Computed values

Task: estimate the PBEsol result for Pt diffusion along the coincidence interface of Rh(111) with Ti-terminated TiN(111) (matched at 16:13 surface cells, rotated by 13.9°, TiN strained by -0.4% and -0.4%) (remark: the same calculation in r2SCAN missed its lab check; an idealized interface; metastable, as the host can rebuild around the defect).
Answer: activation energy including any defect formation (along [-101]) 3.57 eV, activation energy including any defect formation (along [1-21]) 3.57 eV, activation energy in the easiest direction minus the bulk's -0.41 eV and activation energy in the easiest direction minus the bulk's, plus the segregation energy -0.74 eV

Q: What does RPBE give for Si diffusion along the Σ9 (221)[1-10] symmetric tilt grain boundary in fcc Ir (remark: the same calculation in r2SCAN missed its lab check)?
A: The activation energy including any defect formation (along [1-10]) is 0.88 eV, the activation energy including any defect formation (along [11-4]) is 2.68 eV, the activation energy in the easiest direction minus the bulk's is -2.10 eV and the activation energy in the easiest direction minus the bulk's, plus the segregation energy is -2.77 eV.

Q: What does PBEsol give for Nb diffusion along the (11-22)[1-100] symmetric tilt grain boundary in hcp Ru (remark: the same calculation in r2SCAN missed its lab check)?
A: The activation energy including any defect formation (along [1-100]) is 4.47 eV, the activation energy including any defect formation (along [11-2-3]) is 3.87 eV, the activation energy in the easiest direction minus the bulk's is -1.47 eV and the activation energy in the easiest direction minus the bulk's, plus the segregation energy is -1.83 eV.

Task: estimate the r²SCAN result for Mg diffusion along the Σ9 (221)[1-10] symmetric tilt grain boundary in fcc Rh (remark: this method missed its lab check).
Answer: activation energy including any defect formation (along [1-10]) 2.05 eV, activation energy including any defect formation (along [11-4]) 2.58 eV, activation energy in the easiest direction minus the bulk's -1.55 eV and activation energy in the easiest direction minus the bulk's, plus the segregation energy -1.72 eV